Calculated properties

Q: What does r²SCAN give for silicon diffusing interstitially in 3C-GaP (path: the lowest for long-range travel, charge 0) (remark: a rival form or path lies close; it may have changed its form; not checked against measurements)?
A: The lowest migration barrier over all orientations under +2% biaxial strain in the (001) plane is 1.082 eV.